{"formula": "AgCuIn2Bi2", "sg": "F222, No. 22", "case": "(110) face, film 4.8 angstroms in thickness", "xc": "HSEsol", "calculated energy gap [eV]": 0.00}